Simulation summary

Within LDA, a sheet of ZrSSe (Pmn21) (5 layers) (remark: doubtful) is found to have an electron affinity χ of 5.46 eV. Within HSE06, the Au-Ga-Sn compound Au2GaSn2 (#36) (remark: doubtful: it includes the strain energy of another functional's geometry) is found to have a formation energy from the elements of -0.11 eV atom⁻¹. Within r2SCAN+SOC, the (110) surface plane of Ta-Pd compound TaPd (#123) (film thickness 11.8 Å) is found to have a surface energy σ of 2.51 J/m^2. The (100) surface plane of rubidium chromium chloride (Rb2CrCl4) (#139) (film thickness 9.9 Å) was studied in HSE06, where its net magnetic moment μ equals 0.57 Bohr magnetons per atom. Within HSE06, the (100) surface plane of MgLaNO (#29) (film thickness 14.2 Å) is found to have a VBM depth below vacuum of 3.88 eV. Within WC, the (11-20) surface plane of Co-Ag-Al compound Co2AgAl4 (#160) (film thickness 7.0 Å) (remark: doubtful: it includes the strain energy of another functional's geometry) is found to have a surface energy σ of 1.59 J/m^2. A Ba-on-Mg substitution (6-fold site) in magnesium niobium oxide (Mg3Nb6O11) (#164) (1 of 6 replaced) was studied in MACE-MPA-0 (machine-learned potential), where its substitution energy E_sub equals 2.61 eV. A neutral In vacancy (site 1 of 5) in In5AlN5As (#1) (24 atoms per supercell, pure elements as reference) was studied in MACE-MPA-0 (machine-learned potential), where its formation energy equals 1.20 eV. Within rVV10, SiSe2 (#14) is found to have an a-axis length of 6.277 Å, a cell length b of 17.15 Å, a lattice constant c of 6.232 Å and an angle between the a and c axes of the conventional cell of 100.9 degrees. The neutral vacancy (11-fold site) in Mn (#63) (24 atoms per supercell, pure elements as reference) was studied in LDA (remark: doubtful: it includes the strain energy of another functional's geometry), where its formation energy equals 2.68 eV. The (110) surface plane of ordered Sn0.5Ge0.5O2 (#109) (film thickness 9.2 Å) was studied in r2SCAN, where its VBM depth below vacuum equals 8.39 eV. The (100) surface plane of ordered Sn0.5Ge0.5S0.5Se0.5 (#59) (film thickness 9.9 Å) was studied in PBEsol, where its avg. NN distance r_NN equals 2.625 Å, its vertical distance between the film's topmost and bottommost nuclei equals 7.963 Å and its minimum interatomic distance equals 2.481 Å.